First-principles data

| Formula | Symmetry | System | Theory | Lowest frequency of the zone-centre optic modes and the cell-doubling phonons, calculated with PBEsol [cm-1] |
|---|---|---|---|---|
| RbAc2CuTeSe3 | Cmcm | - | DFT-PBEsol | 10 |
| CsYZnTe3 | Cmcm | element: Cs | DFT-PBEsol | 11 |
| KLa2CuTeS3 | Cmcm | element: Cu | DFT-PBEsol | 21 |